Formula & System & Functional & Spin magnetic moment within the atom-centered spheres of the TiO at 93.9 fs into the trajectory [Bohr magnetons] & Spin magnetic moment within the atom-centered spheres of the TiO at 127.59 fs into the trajectory [Bohr magnetons] & Spin magnetic moment within the atom-centered spheres of the TiO at 172.5 fs into the trajectory [Bohr magnetons] \\
\hline
TiN(100) with each replaced N exchanged for 2 O, 8.4 per nm², starting from the bare surface & recoil ejection of TiO from the surface, kick along the outward normal to the group TiO as a whole with ligands that it shared with its neighbours, which has 3 Ti-O and 1 O-Ti bonds to the surface and whose Ti lies 0.61 Å below the highest atom, 0.71 nm² cell at 0 K, one trajectory after a recoil of 13.89 eV & r²SCAN molecular dynamics & 1.19 & 1.15 & 0.57 \\